Task: estimate the r2SCAN+rVV10//rev-vdW-DF2 result for solid Al(C9H19N)(C3HF6O)3 (C9H19N has SMILES CC1(C)CCCC(C)(C)N1, C3HF6O has SMILES [O-]C(C(F)(F)F)C(F)(F)F) (hypothetical molecular crystal, P21/c, primitive cell containing 4 f.u., structure prototype: the In analog) (remark: the same calculation in rev-vdW-DF2 missed its lab check on differences between like compounds).
Answer: electronic sublimation energy (no vibrational corrections) 155.1 kJ mol⁻¹ and ΔH_subl at 298 K (est., static energy less 2RT) 150.1 kJ mol⁻¹

Q: What does r2SCAN+rVV10 give for the reaction RuCp2 → C10H9Ru* + H* (by C-H scission; RuCp2 = bis(cyclopentadienyl)ruthenium) at a full inhibitor layer of 3-hexyne (bound by hexyne → C6H9* + ½ H2; 3.2 per nm²), less one molecule per cell, on bare Ru(0001) slab (slab cell with a surface area of 1.57 nm²) (remark: not checked against measurements; an unconfirmed saddle)?
A: The ETS − E(separated reactants) is 0.60 eV, the activation barrier relative to the adsorbed state is 1.19 eV and the inhibitor-induced shift in transition-state energy (inhibited minus uninhibited surface, each at its best site) is 2.68 eV.

Task: estimate the r2SCAN+rVV10//rev-vdW-DF2 result for the reaction RhCp(CO)2* → RhCp(CO)* + CO* on Rh(111) precovered with 3.8 NH per nm² (lateral cell area: 1.57 nm²) (remark: the same calculation in rev-vdW-DF2 missed its lab check on clean surfaces' barriers; the slab's lower magnetic state isn't used).
Answer: intrinsic activation energy of the surface step, from the adsorbed reactant 0.27 eV, saddle-point energy with respect to the gaseous reactant -3.07 eV and transition-state energy relative to that on the clean surface, both referenced to the gas phase 0.53 eV

Q: What does transition-state theory on r2SCAN+rVV10 give for the reaction O-H* + MoCl5 → O-MoCl4* + HCl at a full inhibitor layer of bis(dimethylamino)dimethylsilane (bound by SiMe2(NMe2)2 + H* → SiC4H12N* + C2H7N; 2.3 per nm²) on hydroxylated monoclinic ZrO2 (-111) surface with a bridging OH density of 4.5 nm⁻² (10 Pa gas pressure, 1.33 nm² cell) (remark: not checked against measurements; a structure isn't fully relaxed; from a constrained structure, not a true saddle; the reference layer relaxed to a lower form; with estimated vibrations)?
A: The Ea(from adsorbed state, 400 °C) in the Arrhenius rate law is 3.26 eV, the log10 of the attempt frequency for reaction from the adsorbed state in s⁻¹ at 400 °C is 12.4, the log10 of the forward rate constant from the adsorbed state (s⁻¹) at 400 °C is -12.0 and the log10 of the reactive sticking probability at 400 °C is -26.4.

Q: What does ωB97M-V/SMD//B3LYP-D4 give for the second transition state in the aqueous cleavage of the Si-C bond of SiF-CH2 at a corner of the cage Si4(CH2)6, whose other corners bear H (a cluster model of SiC) by HF2⁻ (3 further explicit waters, etchant at 1 mol/L, associative path; at this point: Si-C breaks and H transfer)?
A: The WBI(Si–C_leaving) is 0.28, the IAO atomic charge at the Si centre is 1.73 e and the IAO atomic charge on the departing C atom is -1.16 e.

Q: What does harmonic free energies on r2SCAN+rVV10//rev-vdW-DF2 give for the NH3 adlayer on the Si-terminated Mo5Si3(110) surface (lateral cell area: 1.01 nm²) (remark: not checked against measurements; rough, and ignores reactions)?
A: The coverage in equilibrium with 10 Pa of NH3 at 200 °C is 0.0 per nm², the coverage in equilibrium with 10 Pa of NH3 at 300 °C is 0.0 per nm² and the coverage in equilibrium with 10 Pa of NH3 at 400 °C is 0.0 per nm².

Task: estimate the transition-state theory on rev-vdW-DF2//r2SCAN+rVV10 result for the reaction O-H* + HfCpCl3 → O-HfCl3* + CpH (HfCpCl3 = trichloro(cyclopentadienyl)hafnium) at a full inhibitor layer of bis(dimethylamino)dimethylsilane (bound by SiMe2(NMe2)2 + H* → SiC4H12N* + C2H7N; 2.1 per nm²) on amorphous SiO2 surface with an OH density of 4.1 nm⁻² (10 Pa gas pressure, 1.45 nm² cell) (remark: not checked against measurements; an unconfirmed saddle; one patch of a glass that a learned potential made; the slab has a lower form; with estimated vibrations).
Answer: log10 of the forward rate constant from the adsorbed state (s⁻¹) at 250 °C -8.8

Q: What does r²SCAN give for a Zn atom (bonded to 5 O; 3.71 Å from the defect) at an O vacancy (charge +2; the missing O was bonded to 1 In, 1 Ga and 1 Zn; nearest metals Ga at 1.7 Å, Zn at 2.4 Å, In at 2.9 Å, Zn at 3.1 Å and In at 3.6 Å) in amorphous InGaZnO4 (cooled at 270 K/ps) (remark: not checked against measurements; a learned potential made the glass; the structure isn't a minimum in HSE06; without the cell's charged background, about 0.2 eV higher per unit of positive charge; with the core hole its sign may differ)?
A: The Zn 1s binding energy shift in the initial-state approximation, relative to the Zn mean in the pristine film is 0.29 eV and the Zn 1s BE shift (initial state only, same atom, defective minus pristine) is 0.24 eV.

Q: What does r²SCAN give for a Ga atom (bonded to 4 O and 1 H; to 4 O without the defect; 1.75 Å from the defect) at an O vacancy holding one H (charge -1; as H on metal; the missing O was bonded to 1 In, 2 Ga and 1 Zn; nearest metals Ga at 1.8 Å, In at 2.0 Å, In at 2.2 Å, Zn at 2.5 Å and In at 3.2 Å) in amorphous In-Ga-Zn oxide (In:Ga:Zn = 1:2:1) (remark: not checked against measurements; a learned potential made the glass; the structure isn't a minimum in HSE06; metals trap two of the electrons, and in HSE06 such forms are almost never as stable as charge +1; without the cell's charged background, about 0.2 eV higher per unit of positive charge; with the core hole its sign may differ)?
A: The Ga 1s binding energy shift in the initial-state approximation, relative to the Ga mean in the pristine film is -0.29 eV and the Ga 1s BE shift (initial state only, same atom, defective minus pristine) is -0.03 eV.

Q: What does r²SCAN give for TiN (titanium mononitride) (space group Fm-3m) ((110)[1-10] shear with a fixed superimposed hydrostatic pressure of 8 GPa, other stresses relaxed to their hydrostatic values, stress and strain in excess of the hydrostatic preload) (remark: not checked against measurements; in r2SCAN an instability sets in before the peak)?
A: The theoretical shear strength at the first true-stress peak is 36.1 GPa and the engineering shear strain γ at the ideal shear strength is 21 %.

Task: estimate the ωB97M-V//ωB97X-D3(BJ) result for the dissociative attachment process e + ZrCl3 → Cl⁻ + ZrCl2 in the gas phase (remark: not checked against measurements).
Answer: thermochemical threshold Eth(0 K) 1.68 eV

Task: estimate the rev-vdW-DF2 result for the band of the umbrella of CH3 bonded to Si (3 modes per cell) at the reacting site after the step O-H* + SiMe3(NMe2) → O-SiMe3* + HNMe2 on a-Al2O3 (7.2 OH/nm²) (A_cell = 1.1 nm²) (remark: such values missed their lab check in r2SCAN+rVV10; one small patch, and a learned potential made the glass; the product may have lower forms).
Answer: intensity-weighted mean harmonic frequency 1222 cm^-1